When TiSiC2 (P-4m2) (at 6 GPa) is calculated with r²SCANh, the calculated band gap Eg is 1.49 eV.
We ran r²SCAN-L on ZrNbC₂ (R3̄m, no. 166) and found that its ΔHf is -0.87 eV per atom.
When InGaAlBAs₄ (I4̄, no. 82) is calculated with PBEsol, the C13 is 56.97 GPa, the C33 is 115.9 GPa, the C44 is 56.76 GPa, the Poisson's ratio (Hill) is 0.257, the theoretical Vickers hardness (Hv, empirical model) is 6.807 GPa and the longitudinal sound speed in the polycrystalline material is 5.200 km/s.
We ran WC on rock-salt cadmium(II) oxide and found that its density of electronic states g(E) within roughly 0.2 eV on either side of the Fermi level is 0.245 states/eV per atom and its Fermi-surface average of vF is 2.298 10⁵ m/s.
We ran MGGAC on Sc3In3AlN7 (R3m) and found that its electron band mass is 0.56 mₑ.
We ran r²SCAN on La2Br4ICl (Amm2) and found that its calculated band gap Eg is 2.86 eV.
When VRhSn (F4̄3m, no. 216) is calculated with PBEsol, the mean atomic volume is 17.8 Å³ per atom.
We ran r²SCAN on CaAuO2 (C2/m) (on the lattice of SrAuO2) and found that its mean NN distance is 2.178 Å and its average Ca-site bond length (6 nearest neighbors) is 2.574 Å.
When Ge₃Si₂C (P3m1, no. 156) (under biaxial strain of +2.4% in the (112̄0) plane) is calculated with LDA, the mean atomic volume is 18.6 Å³ per atom.
When Mg₂AuInSe₄ (Cm, no. 8) is calculated with PBEsol, the calculated band gap Eg is 0.00 eV.
We ran PBEsol on CrNiF₆ (R3̄, no. 148) and found that its ΔHf is -2.17 eV per atom.
We ran r²SCAN on CdHg₃Zn₂Se₆ (P3m1, no. 156) and found that its mean atomic volume is 27.1 Å³ per atom.
When SrCo2Pb2 (I4/mmm) is calculated with LDA (remark: without LO-TO splitting), the highest Γ-point phonon frequency is 220 cm-1.
When LiVS₃ (Cm, no. 8) is calculated with PBEsol, the direction-averaged hole mass mh (harmonic mean) is 1.474 mₑ, the G_VRH is 4.76 GPa, the modulus of elasticity (Hill average) is 13.21 GPa and the longitudinal sound speed in the polycrystalline material is 3.278 km/s.
We ran PBEsol on CsZnBiF6 (P312) (-1% biaxial strain in the (10-10) plane) and found that its total energy per atom referenced to zero strain is 0.345 meV atom⁻¹ and its mean in-plane stress σ∥ (positive = tensile) is -0.269 GPa.
We ran HSE06 on YTaN₂ (P6₃/mmc, no. 194) and found that its density of electronic states g(E) within roughly 0.2 eV on either side of the Fermi level is 0.015 states/eV per atom, its G_VRH is 184.8 GPa, its modulus of elasticity (Hill average) is 450.8 GPa, its C11 is 502.2 GPa, its C12 is 147.6 GPa and its C13 is 139.8 GPa.
We ran TM on InBiS2 (C2/m) and found that its mean atomic volume is 25.4 Å³ per atom.
We ran r²SCAN+D3(BJ) on MoSbBi (I4/mmm, no. 139) (at p = 1 GPa) (remark: without LO-TO splitting) and found that its highest Γ-point phonon frequency is 254 cm-1.
We ran HSE03+SOC on AuAlSe2 (R-3m) (on the lattice of AuAlS2) and found that its calculated band gap Eg is 1.30 eV.
We ran HISS on In₂Ga₄AlP₇ (Imm2, no. 44) and found that its calculated band gap Eg is 2.35 eV.
When BaSr2FeO5 (Immm) is calculated with PBEsol+SOC (remark: doubtful: the k-mesh, or the interpolation on it, may be too coarse), the maximum atom-resolved spin moment is 2.368 Bohr magnetons.
We ran PBEsol on zircon-type titanium orthosilicate and found that its average κL at 300 K is 9.688 W/(m·K), its κL perpendicular to c at 300 K is 9.922 W/(m·K), its lattice thermal conductivity κL along c at 300 K is 9.221 W/(m·K) and its directionally averaged lattice thermal conductivity at 300 K without isotope scattering is 9.749 W/(m·K).
We ran EAM (force field) on Pt4Au (I4/m) and found that its mean atomic volume is 15.4 Å³ per atom.
We ran DD-r²SCANH on tetragonal PbTiO3 (P4mm) (-1% uniaxial strain along [100]) and found that its calculated minimum direct energy gap is 4.340 eV.
We ran LDA on PbZnSe₂ (Pmn2₁, no. 31) (constrained to the HgZnSe₂ lattice) (remark: doubtful: a control may not isolate what it is meant to, or may not be quite as described) and found that its calculated band gap Eg is 0.57 eV.
We ran PBEsol on Co2AlGe2 (P-3m1) (-2% biaxial strain in the (0001) plane) and found that its mean atomic volume is 12.8 Å³ per atom.
When Ca₂AlAsO₆ (Fm3̄m, no. 225) is calculated with r²SCAN, the mean atomic volume is 10.1 Å³ per atom.
We ran PBEsol on ZrNbN₂ (P4/mmm, no. 123) (+3.38% shear, axes [110] and [001]) and found that its density of electronic states g(E) within roughly 0.2 eV on either side of the Fermi level is 0.439 states/eV per atom, its Fermi-surface average of vF is 8.406 10⁵ m/s, its total energy per atom referenced to zero strain is 4.100 meV atom⁻¹ and its shear stress component is 3.741 GPa.
We ran r²SCAN on Ca₂VAsO₇ (Cm, no. 8) (uniaxial strain ∥ [100]: +1%) and found that its total energy per atom referenced to zero strain is 0.487 meV atom⁻¹ and its σ (uniaxial, tension positive) is 1.084 GPa.
When BaEuIr₂Ge₆ (Amm2, no. 38) is calculated with MACE-MPA-0 (machine-learned potential), the min. optical phonon freq. at Γ (imag. as negative) is 49.33 cm-1.
We ran OFR2 on HgTl2Cl2 (I4/mmm) and found that its electron band mass is 0.34 mₑ.
When Cd2SnO4 (C2/m) is calculated with HSE06, the calculated minimum direct energy gap is 1.984 eV.